* HfBr$_{4}$/Si$_{2}$Cl$_{6}$/H$_{2}$ thermal ALD of HfSi on the Si-terminated HfSi(210) surface (axes b < c < a), doses: 10 Pa for 2 s then 100 Pa for 10 s then 100 Pa for 10 s, with 5 s purges: a mean-field microkinetic model on rev-vdW-DF2 (worse than guessing on published processes) (remark: this model missed its lab check; some by-products' volatility is assumed; no growth of HfSi; that may be false, as this functional puts deposition too far uphill) net growth per cycle (GPC) of Hf at 100 °C 0.00 atoms/nm², net growth per cycle (GPC) of Si at 100 °C 0.011 atoms/nm², net growth per cycle (GPC) of Hf at 200 °C 0.00 atoms/nm², net growth per cycle (GPC) of Si at 200 °C 0.00 atoms/nm², net growth per cycle (GPC) of Hf at 300 °C 0.00 atoms/nm², net growth per cycle (GPC) of Si at 300 °C 0.00 atoms/nm²